gaseous Se(NH2) (name: amidoselenium) was studied in G0W0@ωB97X-D3(BJ)//ωB97X-D3(BJ) (remark: not checked against measurements), where its vertical ionization energy from occupied level 1 (counted from the HOMO, degenerate levels as one) equals 8.7 eV, its vertical ionization energy from occupied level 2 (counted from the HOMO, degenerate levels as one) equals 8.8 eV, its vertical ionization energy from occupied level 3 (counted from the HOMO, degenerate levels as one) equals 9.1 eV, its vertical ionization energy from occupied level 4 (counted from the HOMO, degenerate levels as one) equals 11.2 eV, its vertical ionization energy from occupied level 5 (counted from the HOMO, degenerate levels as one) equals 12.6 eV and its vertical ionization energy from occupied level 6 (counted from the HOMO, degenerate levels as one) equals 14.2 eV.
a free-standing (101) film of 5 cation layers cut from tetragonal (P42/nmc) Hf0.5Zr0.5O2 (indexed on a 3.6 × 3.6 × 5.2 Å cell, Hf and Zr in alternate planes, with 3 H2O taken up on each face per 45 Å² cell) was studied in LDA on r2SCAN+rVV10 geometries (remark: the same calculation in r2SCAN+rVV10 missed its lab check; the bare film is only metastable; it may have no barrier to the lower form; only metastable), where its [E(slab + n H$_{2}$O) − E(bare slab) − n E(H$_{2}$O)]/n equals -1.544 eV.
the reaction Si2H6* → SiH3SiH2* + H* on Si-terminated MnP-type RhSi(011) (axes b < a < c) precovered with 4.4 CH2CHCH2 per nm² (1.58 nm² cell) was studied in rev-vdW-DF2 (remark: this method missed its lab check on clean surfaces' barriers; the barrier may be too high, as the path starts above the reactants' lowest state; the layer rearranges into a higher form than its reference, and a lower one may exist; the clean surface was searched harder than the layer; the saddle is mainly another motion than the bond's breaking; it binds differently on the clean surface), where its coverage-induced shift of the transition-state energy from its clean-surface value, both relative to the gas phase equals 1.60 eV.
Ar at an interstitial site in alpha-Ga$_{2}$O$_{3}$ [R$\bar{3}$c] (with the pure elements as reservoirs) was studied in DFT-HSE06 (remark: a lower state may be missing; the guest may have taken a host atom's site; not checked against measurements), where its formation energy E$_{f}$ of the defect with charge +4 for a Fermi level at the top of the valence band equals 2.53 eV.
Within r2SCAN+rVV10, one He atom in glassy Ta$_{3}$N$_{5}$ (at one cell's lowest site, centred 2.6 Å from the nearest atom of the undisturbed glass, closest contact He to N 2.61 Å, at rest) (remark: a learned potential made the glass) is found to have a highest harmonic frequency of the guest (host atoms fixed) of 350 cm⁻¹, a 2nd highest harmonic eigenfrequency of the guest with the glass immobilised of 260 cm⁻¹ and a 3rd highest harmonic normal-mode frequency of the gas species with the glass network fixed of 200 cm⁻¹.
Within harmonic transition-state theory on rev-vdW-DF2, the surface reaction SiH$_{3}$Cl* → SiH$_{2}$Cl* + H* on the (110) face of CsCl-type RuSi with mixed Ru–Si termination and 3.1 preadsorbed PF$_{3}$ per nm² (0.97 nm² cell) (remark: this method missed its lab check on clean surfaces' barriers) is found to have a log10 of the site-normalized backward rate constant in s⁻¹ at unit coverages, 300 °C of 9.5 and a log10 γ (reaction probability per gas-phase collision with the surface, no blocking by the layer, 300 °C) of 0.0.
Within DFT-PBEsol, diffusion of the pair of substitutional Sn and a vacancy on Si sites along the (113) twin boundary in C54 TiSi2 (with a the shortest axis and c the longest) (remark: not checked against measurements) is found to have a defect segregation energy with respect to bulk TiSi$_{2}$ (negative = bound) of -2.69 eV.
Within harmonic transition-state theory on r2SCAN+rVV10//rev-vdW-DF2, the H$_{2}$* → 2H* step on Ru(10$\bar{1}$5) precovered with N,N'-dimethylacetamidinate (Me-amd) at 2.4 per nm² (1.69 nm² cell, Me-amd: N,N'-dimethylacetamidinate) (remark: the same calculation in rev-vdW-DF2 missed its lab check on clean surfaces' barriers) is found to have a log10 of the site-normalized backward rate constant in s⁻¹ at unit coverages, 300 °C of 5.2.
Within DFT-HSE06, a B–Li defect pair (B$_{\mathrm{Al}}$–Li$_{\mathrm{Al}}$) in wurtzite AlN [P6$_{3}$mc] (charge -1, spin 1/2, about C1 symmetry, nucleus: Li with 3 N at 1.94 to 1.97 Å, part of the defect, 2.47 Å from the atom with the most spin) is found to have a contact hyperfine coupling to the lithium-7 nucleus of -5.00 MHz, an anisotropic ⁷Li hyperfine constant b (A∥ = a + 2b) of 2.46 MHz, a ⁷Li quadrupolar coupling constant C$_{Q}$ of -0.38 MHz, a quadrupolar asymmetry parameter η$_{Q}$ of 0.17, a spin density integrated over the atom's Voronoi cell of 0.021 electrons and a p-projected spin magnetization within the atom's PAW sphere of 0.001 electrons.
N on O's site with added H near the interface of amorphous SiO2 on amorphous InGaZnO4 (model 2) (1.5 Å into the amorphous InGaZnO4 from interface 1) was studied in HISS (remark: one site in one model; the defect moves or rebonds away from this site; an unsure charge correction; the passivant doesn't stay bonded at the defect; a nearby site is lower; a lower state of another sort isn't counted; includes a wider rearrangement of the stack; its depth differs with its charge; not checked against measurements), where its DFT reaction energy of passivation against H$_{2}$ molecules, E$_{F}$ at mid-gap in amorphous InGaZnO$_{4}$ (negative values exothermic) equals -1.57 eV.
the bimolecular gas-phase insertion step SiCl$_{2}$ + CrO$_{2}$Cl$_{2}$ → CrO$_{2}$(SiCl$_{3}$)Cl was studied in PW6B95-D3(BJ) on a saddle from the learned potential OrbMol-v2 (remark: not checked against measurements; DFT didn't confirm this saddle), where its singlet TS electronic energy with respect to the isolated reactants equals -7.8 kJ mol⁻¹.
Within DFT-r2SCAN, a substitutional Ir impurity in Al [Fm$\bar{3}$m] is found to have a local magnetic moment on Ir of 0 μ_B, a trace of the relaxation volume tensor of -8.2 Å^3 and a closest Ir-Al contact of 2.76 Å.
Within binary-encounter-Bethe (BEB) theory on Hartree-Fock orbitals with an ωB97M-V threshold, gaseous Mn(SiH3)(CO)4 (name: tetracarbonyl(silyl)manganese) (remark: not checked against measurements) is found to have an electron-impact TICS at 70 eV of 16.7 Å², an electron-impact TICS at 100 eV of 17.1 Å², an electron-impact TICS at 200 eV of 14.6 Å², an electron-impact TICS at 500 eV of 9.19 Å² and an electron-impact TICS at 1000 eV of 5.74 Å².
Within HSE06 on r2SCAN geometries, a Zn atom (bonded to 4 O and 1 H; to 4 O without the defect; 1.93 Å from the defect) at interstitial H (charge -1; as H on metal; nearest metals Zn at 1.9 Å, In at 1.9 Å, Zn at 1.9 Å, Zn at 3.2 Å and Zn at 3.2 Å) in a-InZnO (In:Zn = 1:2) (remark: such values missed their lab check; a learned potential made the glass; usually not the lowest form at this charge; includes a lasting rearrangement of the glass; the sign means little, as η is near 1) is found to have a ⁶⁷Zn quadrupolar coupling constant C_Q of 31.1 MHz.
Within HSE06 ΔSCF, an N atom (bonded to 3 Si at 1.68 to 1.86 Å; 2.9 Å from the defect's centre; 6.3 Å into the amorphous Si3N4 from the other interface) at an N vacancy (charge -3; 6.2 Å into the amorphous Si3N4 from the interface) in a stack of SiO2 on Si3N4 (remark: atoms' shifts narrowly missed their lab check; one small model of the interface; not converged with the cell's size) is found to have a N 1s BE shift vs. the same atom without the defect of -2.57 eV.
Within DFT-r2SCAN, a Zn atom (neighbours O at 1.97, 1.98, 2.12 and 2.17 Å; H at 1.72 Å; nearest metal Ga at 2.69 Å; 1.72 Å from the defect) at an O vacancy holding one H (charge -1; as H on metal; the missing O was bonded to 2 Ga and 1 Zn; nearest metals Ga at 1.6 Å, Ga at 1.6 Å, Zn at 2.3 Å, Ga at 2.9 Å and Ga at 3.1 Å) in a-GaZnO (Ga:Zn = 5:1) (remark: not checked against measurements; a learned potential made the glass; metals trap two of the electrons; without the cell's charged background, about 0.2 eV higher per unit of positive charge; with the core hole its sign may differ) is found to have an initial-state zinc 1s core-electron binding energy minus its mean value in the film without defects of 0.49 eV and an initial-state chemical shift of the Zn 1s XPS binding energy from the same atom's defect-free value of 0.71 eV.
the CH$_{3}$OH* → CH$_{2}$OH* + H* step on the (111) facet of Rh precovered with 1.3 hfac per nm² (1.57 nm² cell, hfac: hexafluoroacetylacetonate) was studied in rev-vdW-DF2 (remark: this method missed its lab check on clean surfaces' barriers; any barrier to entering the layer is left out), where its transition-state energy relative to the gas-phase reactant equals -0.38 eV.
Si$_{2}$Cl$_{6}$ on bare θ-TaN(0001) with an Ta outermost layer (coverage 1.12 per nm², intact) was studied in rev-vdW-DF2 (remark: the same calculation in r2SCAN+rVV10 missed its lab check; the surface is metastable, as it has a lower form; at best metastable, as a reacted form is lower in r2SCAN+rVV10), where its E$_{ad}$ (negative values indicate attraction to the surface) equals -0.69 eV.
Within r2SCAN+rVV10, the reaction O-H* + O-SiMe2Cl* → (O)2SiMe2* + HCl (later ligand exchange; following O-H* + SiMe2Cl2 → O-SiMe2Cl* + HCl; the grafted Si is bonded to one O of the surface) on amorphous SiO$_{2}$ surface with an OH density of 4.1 nm⁻² (1.45 nm² cell) (remark: one patch of a glass that a learned potential made) is found to have a lower bound on the imaginary mode frequency at the first-order saddle point of 97 cm⁻¹.
A Zn atom (bonded to 5 O; 3.92 Å from the defect) at an O vacancy with one H 2.7 Å away (charge -1; as H on metal; the missing O was bonded to 1 In and 3 Zn; the metals nearest to the vacant site are In at 1.4 Å, Zn at 2.2 Å, Zn at 2.4 Å, Zn at 3.0 Å and In at 3.2 Å) in non-crystalline InGaZnO$_{4}$ was studied in DFT-r2SCAN (remark: such values missed their lab check; a learned potential made the glass; metals trap two of the electrons, and in HSE06 such forms are almost never as stable as charge +1; includes a lasting rearrangement of the glass), where its ⁶⁷Zn quadrupolar coupling constant C_Q equals 25.9 MHz and its η$_{Q}$ equals 0.62.
Within r2SCAN+rVV10, a perovskite superlattice with SrTiO$_{3}$ and SrZrO$_{3}$ layered parallel to the (110) plane (1 and 3 cation planes in turn, stress-free, space group P21) (remark: not checked against measurements) is found to have a theoretical energy gap of 3.60 eV.
Within PBEsol ΔSCF on r2SCAN+rVV10 geometries, an F atom (in F5Mo; bonded to Mo, and to Cu of the surface; F-Mo 2.04 Å, F-surface Cu 2.09 Å; one of 2 alike) of the adsorbed product of the step MoF6 → MoF5* + F* on uncovered (111) face of copper (coverage 1.14 per nm²) (remark: its lab check passed, but had no case like this; may be in another magnetic state; the product may have lower forms) is found to have a F 1s binding energy (referenced to the Fermi level, calibrated to one measured line) of 683.22 eV.
A substitutional Ta impurity at the In site in ordered In$_{0.25}$Al$_{0.75}$P [P$\bar{4}$3m] (an ordered alloy) was studied in DFT-HSE06, where its closest tantalum–phosphorus distance, charge state +2 equals 2.39 Å, its tantalum displacement from the lattice site in the +2 charge state equals 0.03 Å, its closest tantalum–phosphorus distance, charge state +1 equals 2.42 Å, its tantalum displacement from the lattice site in the +1 charge state equals 0.02 Å, its closest tantalum–phosphorus distance, charge state 0 equals 2.44 Å and its tantalum displacement from the lattice site in the 0 charge state equals 0.01 Å.
Within HSE06 (partly with r2SCAN force constants) + T-matrix and Boltzmann transport, a substitutional Cu impurity at the Si site in 3C-SiC [F$\bar{4}$3m] (charge -1, 2 unpaired electrons, no free-carrier scattering, 1e20 defects/cm³) (remark: the same calculation in r2SCAN missed its lab check on dopants that give free carriers; leaves out scattering by the defect's spin or reorientation; may not be converged in the phonon mesh; rough, as its electronic state depends on the k-points) is found to have a κ$_{L}$ (300 K, defect mass perturbation only) of 305 W m⁻¹ K⁻¹.
A substitutional W impurity at the Ga site in wurtzite GaN [P6$_{3}$mc] (charge +2, spin 1/2, about Cs symmetry, nucleus: Ga with 4 N at 1.92 to 2.00 Å, 3.27 Å from the atom with the most spin, mean of 2 alike) was studied in r2SCAN on HSE06 geometries (remark: the isotropic part lacks core polarization; in a test radical the isotropic part was over 25% off the all-electron value), where its isotropic hf interaction constant a of ⁶⁹Ga equals 133 MHz and its ⁶⁹Ga anisotropic hyperfine parameter b (A∥ = a + 2b) equals 7.22 MHz.
Within optB88-vdW//rev-vdW-DF2, the reaction Co(iPr-dad)2(g) + SiH4(g) → CoSi(s) + iPr-dad(g) + CH3CH(CH3)NCCHNC(CH3)CH3(g) + 3 H2(g) (iPr-dad: 1,4-diisopropyl-1,4-diazabutadiene) (remark: this method missed its lab check, putting depositions too far uphill) is found to have an electronic reaction energy ΔE$_{r}$ of 1.12 eV, a reaction free energy ΔG(T = 200 °C, p$_{i}$ = 1 bar for each gas) of -1.37 eV, a reaction free energy ΔG(T = 300 °C, p$_{i}$ = 1 bar for each gas) of -1.82 eV and a reaction free energy ΔG(T = 400 °C, p$_{i}$ = 1 bar for each gas) of -2.27 eV.
Within transition-state theory on RPBE//r2SCAN+rVV10, the etch step *WOF2 + *F → WOF3(g) (the W is an adatom, and takes F from the terrace) on W(110) at a terrace loading of 0.9 F/nm² (1.13 nm² cell) (remark: not checked against measurements; the products lie above the transition state; the saddle may be that of another motion; this method's largest rise lies between other states) is found to have a decimal logarithm of the rate constant for surmounting the barrier (s⁻¹) at T = 25 °C of 7.2, a decimal logarithm of the rate constant for surmounting the barrier (s⁻¹) at T = 250 °C of 10.0 and a decimal logarithm of the rate constant for surmounting the barrier (s⁻¹) at T = 600 °C of 11.4.
Nb substituting for W next to F substituting for S in free-standing single-layer 2H-WS$_{2}$ was studied in r2SCAN+rVV10 (remark: not checked against measurements), where its binding energy for neutral pair from neutral constituents (energy cost of separating the pair) equals 1.83 eV.
The reaction Hf(dmae)2* + Cl* + Hdmae(g) → Hf(dmae)3* + HCl(g) (dmae = 2-dimethylaminoethoxide) at a top Hf atom (originally bonded to 4 O and 3 Cl) on chlorinated m-HfO$_{2}$($\bar{1}$11), Cl areal density 9.2 × 10¹⁴ cm⁻² (1.31 nm² cell) was studied in ωB97M-V//r2SCAN+rVV10 (remark: not checked against measurements; includes the strain of a crowded layer; may include a rearrangement of the surface), where its energy change on ligand uptake equals -0.04 eV.
an individual N atom on an uncovered NiAl(110) substrate was studied in RPBE (remark: the same calculation in r2SCAN+rVV10 missed its lab check on barriers), where its lowest hopping diffusion barrier equals 1.247 eV.
a single Mn impurity in carbon-doped silicon oxide (SiCOH) with 25% CH$_{2}$ bridging (charge +2, Fermi level at mid-gap, mean over cells' lowest sites) was studied in DFT-r2SCAN (remark: not checked against measurements; the glass is a bond-switching model), where its solution energy referenced to bulk Mn equals 3.32 eV and its solution energy referenced to the isolated Mn atom equals 0.10 eV.
the post-reaction complex of the gas-phase protolysis Sn(N(CH$_{3}$)$_{2}$)4 + HCOOH → Sn(N(CH$_{3}$)$_{2}$)3(HCOO) + HN(CH$_{3}$)$_{2}$ (singlet) was studied in ωB97X-D3(BJ), where its distance between the H and N atoms that become bonded in the reaction equals 1.02 Å and its H–N Mayer BO (bond made in the reaction) equals 0.94.